First-principles data

Compound  Space group  Case  Method  Remark  Result  experimental value
Zr3TiSeTe7  P3m1  neutral Te vacancy (site 4 of 7), 36-atom cell  rVV10  -  near-Fermi-level density of states (DOS, window half-width ≈ 0.4 eV) 0.579 states/eV per atom  -
Ba5Ga5Sn  P-6m2  -  PBEsol  -  near-Fermi-level density of states (DOS, window half-width ≈ 0.4 eV) 0.434 states/eV per atom  -
Hf3S4SeTe  No. 8  bismuth dopant on a selenium site, sublattice concentration 1/4  HSE06+D3(BJ)  -  theoretical electronic gap between occupied and empty levels 0.000 eV  -
Cu6Zn  R-3  (11-20) surface, 10.1 Å film  r2SCAN  -  electron work function 4.42 eV  -
ordered Ga0.4Al0.6N  No. 44  tin dopant on an aluminum site (site 2 of 2), sublattice concentration 1/15  PET-OMat-S (machine-learned potential)  -  substitution energy 3.66 eV  -
Sr3PbTe4(110) slab  No. 123  9.8 Å thin film  PBEsol  -  VBM depth below vacuum 4.51 eV  -
La3Co3Sb(0001) slab  No. 176  10.6 Å thin film  N12  -  electron work function 2.56 eV  -
gadolinium sesquisulfide(001) slab  No. 62  7.5 Å thin film  HSE12  -  theoretical band gap 2.71 eV  bulk Gd2S3 (phase not stated): band gap 2.55 eV
LaAl3O6  No. 15  strontium dopant on a lanthanum site, sublattice concentration 1/4  r2SCAN  -  theoretical largest energy gap near the Fermi level 4.290 eV; theoretical electronic gap between occupied and empty levels 0.333 eV  -
Co3GaAlIn2  No. 12  -  PBEsol  -  formation energy per atom -0.11 eV per atom  -
RuIr3Co  -  (001)-oriented film, ca. 10 Å thick, in the ordered crystal's own setting, outermost Ir sites occupied by Rh  PBEsol  -  magnetization M 0.25 μ_B/atom  -
TiCo4Al5  P4/mmm  neutral Co-on-Ti antisite, 40-atom cell  r2SCAN  doubtful  near-Fermi-level density of states (DOS, window half-width ≈ 0.4 eV) 0.372 states/eV per atom; degree of spin polarisation around E_F 1.54 %; cell spin magnetic moment 3.764 μB; max. atomic spin moment m_s 1.796 μB  -
TiHf5NbC7  No. 8  neutral vacancy on the carbon sublattice (site 5 of 7), 42-atom simulation cell  HSE06  -  near-Fermi-level density of states (DOS, window half-width ≈ 0.4 eV) 0.166 states/eV per atom  -
ScAu4  I4/m  -  r2SCAN+SOC  -  theoretical band gap 0.00 eV  -
Sc2RuPd  P4/mmm  -  GAM  -  near-Fermi-level density of states (DOS, window half-width ≈ 0.4 eV) 0.416 states/eV per atom  -
SrMgSe2  R-3m  (11-20) surface, 10.3 Å film  r2SCAN  -  VBM depth below vacuum 4.41 eV  -
α-tin(II) sulfide  -  niobium dopant on a tin site, sublattice concentration 1/16  r2SCAN  -  cell spin magnetic moment 3 μB; max. atomic spin moment m_s 1.722 μB  -
FeSi-type RuGe  -  -  optB88-vdW  -  formation energy per atom -0.19 eV per atom  -
Ga4Al2PBi2Sb3  No. 1  -  r2SCAN  -  cell volume per atom 28.3 Å3/atom  -
CaLa3Te4  P63/mmc  -  HSE06  -  near-Fermi-level density of states (DOS, window half-width ≈ 0.4 eV) 0.445 states/eV per atom; modulus of rigidity (Hill average) 19.62 GPa; Young's modulus (Voigt–Reuss–Hill average) 52.29 GPa; single-crystal elastic constant C11 69.26 GPa; single-crystal elastic constant C12 37.70 GPa; single-crystal elastic constant C13 45.44 GPa  -
Ni4AgIn  No. 216  iron dopant on a nickel site, sublattice concentration 1/16  PBEsol  doubtful  atomic volume change ΔΩ/Ω_0 0.506 %  -
Yb2CdS4  I41/amd  neutral Cd-on-S antisite, 28-atom cell, from the pure elements  SCAN+rVV10  doubtful: it includes the strain energy of another functional's geometry  formation enthalpy 6.93 eV  -
Cu2Cr3TaS8  No. 166  nickel dopant on a chromium site, sublattice concentration 1/6  BEEF-vdW  not the ground state  near-Fermi-level density of states (DOS, window half-width ≈ 0.4 eV) 0.323 states/eV per atom; degree of spin polarisation around E_F 23.87 %; cell spin magnetic moment 15.36 μB; max. atomic spin moment m_s 2.891 μB  -
Pb3Sn2Se4Te(11-20) slab  No. 160  4.3 Å thin film  PBEsol  -  VBM depth below vacuum 4.76 eV  -